Calculated properties

A Ga atom (bonded to 4 O; 3.53 Å from the defect) at an O vacancy (charge +2; the missing O was bonded to 4 In; nearest metals In at 2.2 Å, In at 2.5 Å, In at 2.6 Å, In at 2.7 Å and In at 3.1 Å) in amorphous indium gallium zinc oxide with an atomic ratio of In:Ga:Zn = 3:1:1 was studied in r2SCAN (remark: not checked against measurements; a learned potential made the glass; without the cell's charged background, about 0.2 eV higher per unit of positive charge; with the core hole its sign may differ), where its initial-state Ga 1s binding energy relative to the average for gallium in the defect-free film equals 0.10 eV and its Ga 1s binding energy shift in the initial-state approximation, relative to the same atom without the defect equals 0.08 eV.
Within HSE06 ΔSCF on r2SCAN+rVV10 geometries, a surface O atom (bonded to 4 La; 0.7 Å below the adsorbate-free surface's top heavy atom) beside reacted SiHMe3 (split into C3H9Si (on O) and H (on La)) on La2O3(0001) (hexagonal phase, clean surface) (coverage 0.83 per nm²) (remark: its lab check passed, but had no case like this; other products may be lower; a little less sure, as it converged slowly) is found to have an O 1s core-level binding energy (CLBE, from the surface's pre-adsorption vacuum level, aligned to one measured peak) of 533.08 eV.
Na on Ga's site in GaAl7N8 (Cm) (an ordered alloy) was studied in HSE06, where its closest sodium–nitrogen distance, charge state 0 equals 2.15 Å and its distance of the Na atom from the lattice site, charge 0 equals 0.07 Å.
HF2⁻-mediated Ti–O bond scission in the TiO2 model cluster Ti(OH)3-OTi(OH)3 in water (1 further explicit water, etchant at 1 mol/L, a path on which the metal first binds the new group) was studied in ωB97M-V/SMD//B3LYP-D4 (remark: this method missed its lab check; includes the metal's uptake of water; the metal may hold too few waters; with so few waters the separated reactants lie too high, so the etchant seems too reactive; forms with a further bridge, which can be much lower, were left out), where its electronic complexation energy (reactant complex minus separated reactants) equals -70.3 kJ/mol, its TS1 electronic energy relative to the free reactants (Ti-F bond forms) equals -63.5 kJ/mol, its Eel(INT1, bond intact, new non-water group on the metal) − Eel(separated reactants) equals -100.8 kJ/mol, its ΔE‡_elec (separated reactants → TS2, Ti–F bond formation) equals -103.6 kJ/mol, its electronic energy, with respect to the isolated reactants, of the second intermediate with the bond unbroken and a new group other than H2O bound to the metal centre equals -137.4 kJ/mol and its electronic energy of the third saddle point (Ti-O breaking) relative to the separated-reactant limit equals -101.2 kJ/mol.
The etch step CF3I(g) → CF2 (near the surface, with no covalent bond to it) + F (on 1 Si) + I (on 1 C and 1 Si) (CF3I breaking its C-I bond) on unpassivated 4H-SiC(11-20) (1.07 nm² cell) was studied in RPBE//r2SCAN+rVV10 (remark: not checked against measurements), where its adsorption energy before reaction (negative if bound) equals -0.28 eV and its reaction energy with the separated reactants as the zero of energy equals -0.68 eV.
Within HSE06, Be on Si's site in alpha-quartz SiO2 (P3221) (charge -1, spin 1/2, about C1 symmetry, nucleus: O with 2 Si at 1.61 to 1.62 Å, 2.66 Å from the atom with the most spin) is found to have a PAW-sphere p spin population of the atom of 0.009 electrons.
A Zn atom (bonded to 4 O; 3.03 Å from the defect) at an O vacancy holding one H (charge +1; as H on metal; the missing O was bonded to 4 Zn; nearest metals Zn at 1.8 Å, Zn at 1.9 Å, Zn at 2.6 Å, Zn at 2.7 Å and Zn at 3.1 Å) in amorphous gallium zinc oxide with an atomic Ga:Zn ratio of 1:5 was studied in HSE06 on r2SCAN geometries (remark: such values missed their lab check; a learned potential made the glass), where its ⁶⁷Zn quadrupole coupling C_Q (eQV_zz/h) equals 22.7 MHz.
The ligand transfer F* + CH3COCl → Cl* + CH3COF, which hands Cl to a top Ga atom (originally bonded to 3 F and 2 O) on surface-fluorinated β-Ga2O3(010), 11.6 F nm⁻² (1.37 nm² cell) was studied in RPBE//r2SCAN+rVV10 (remark: r2SCAN+rVV10 missed its lab check on barriers; a lower path may exist; a more strongly bound state lies off this path; the barrier may be largely the molecule's release from another site; the ligand ends on another atom; the saddle covers only part of the step; the surface is metastable, as it has a lower form), where its highest overall barrier between any state and a later state, with the desorption step counted equals 0.31 eV.
Within HSE06, a Ca-on-Al substitution next to a C-on-N substitution in wurtzite aluminum nitride (P63mc, no. 186) (charge -1, spin 1/2, about C3v symmetry, nucleus: Al with 4 N at 1.87 to 1.89 Å, 4.16 Å from the atom with the most spin, mean of 6 alike) is found to have a net unpaired spin inside the atomic Voronoi polyhedron of 0.002 electrons, a PAW-sphere p spin population of the atom of 0.001 electrons and a d-orbital spin population in the atom's PAW sphere of 0.001 electrons.
Within r2SCAN, Ag at the Ir(111)/β-Si3N4(0001) coincidence interface (one solute atom per 1.60 nm², matched at 25:3 surface cells, rotated by 30°, Si3N4 strained by 3.2% and 3.2%) (remark: not checked against measurements; an idealized interface, with no sites tried inside the Si3N4; the fracture surfaces are metastable) is found to have a free-surface segregation energy of a solute from a substitutional site in bulk Ir to the Ir fracture surface (negative if bound) of -1.47 eV.
the reaction Ni2Al3(s) + NiCp2(g) → 3 NiAl(s) + 15/2 C(s) + 5/2 CH4(g) was studied in r2SCAN+rVV10//rev-vdW-DF2 (remark: this method missed its lab check, putting depositions too far uphill), where its reaction energy without zero-point or thermal corrections equals -6.23 eV, its reaction free energy at 200 °C with each gas at 1 bar equals -6.95 eV, its reaction free energy at 300 °C with each gas at 1 bar equals -7.09 eV and its reaction free energy at 400 °C with each gas at 1 bar equals -7.21 eV.
the reaction HI* → H* + I* on Al-terminated θ-CuAl2(001) precovered with 6.8 I per nm² (1.46 nm² cell) was studied in rev-vdW-DF2 (remark: not checked against measurements; the surface itself rearranges), where its ΔrE for separately adsorbed species equals -0.22 eV.